DFT results

Q: What does r²SCAN give for the (131) face of orthorhombic TiCo₅ [Cmmm]?
A: The γ_surf is 2.40 J/m2.

Q: What does r2SCAN+rVV10 give for the (110) face of tetragonal CuHg₂AlSe₄ [I4̄] (remark: perhaps lowered by a distortion)?
A: The γ_surf is 0.58 J/m2.

Task: estimate the r²SCAN result for the (1-20) surface of Ca35PdN12Te18 [P1].
Answer: γ_surf 0.62 J/m2

Task: estimate the r²SCAN result for the (101̄0) face of hexagonal SmCuCd [P6̄2m].
Answer: γ_surf 1.19 J/m2